First-principles data

PBEsol predicts that rhombohedral barium bismuth oxide (10$\bar{1}$0) (space group R$\bar{3}$) (3.6-Å-thick slab) has a surface energy of 0.7 J/m². GW (G0W0@HSE06) predicts that a lead substitutional on scandium in rhombohedral AlScY$_{2}$O$_{6}$ (space group R$\bar{3}$) (1 of 4 replaced) has a calculated gap between filled and empty levels of 2.095 eV. HSE06 gives monoclinic TiHf$_{3}$Sc$_{6}$N$_{8}$ (space group Cm) a calculated band gap of 0.0 eV. HSE06 predicts that TaMo (space group Pmmm) has a density of states within about 0.2 eV of the Fermi level of 0.544 states/eV per atom. PBEsol predicts that trigonal TlGeVCl$_{6}$ (space group P312) has a formation energy of -1.1 eV per atom. PBEsol predicts that a neutral Ir vacancy (site 1 of 3) in Hf2Ir5Pt (space group Pbam) (32-atom cell) has a density of states within about 0.4 eV of the Fermi level of 0.688 states/eV per atom. SOGGA gives orthorhombic Co$_{2}$Fe$_{3}$Mn (100) (space group Cmmm) (7.9-Å-thick slab) a work function of 4.7 eV. PBEsol gives V substituting for Cu in theta-Al2Cu (space group I4/mcm) (6.25% V) a density of states within about 0.4 eV of the Fermi level of 0.390 states/eV per atom. optB86b-vdW predicts that Heusler SnPd$_{2}$Hf (remark: doubtful: it includes the strain energy of another functional's geometry) has a formation energy of -0.7 eV per atom. MS-B86bl gives the (100) surface of monoclinic Pb3SSeTe (space group C2/m, monoclinic) (13.0 Å film) (remark: doubtful: it includes the strain energy of another functional's geometry) a surface energy of 0.2 J/m². HSE06 gives a platinum substitutional on iridium in cubic IrFe$_{4}$Cr (space group F$\bar{4}$3m) (1 of 4 replaced) a density of states within about 0.4 eV of the Fermi level of 0.465 states/eV per atom, a spin polarisation near the Fermi level of -14.82 %, a net spin moment of the cell of 64.64 μB and a largest spin moment on one atom of 3.626 μB. r2SCAN gives cubic InNiRuZr (space group F$\bar{4}$3m) a lattice constant a of 6.381 Å.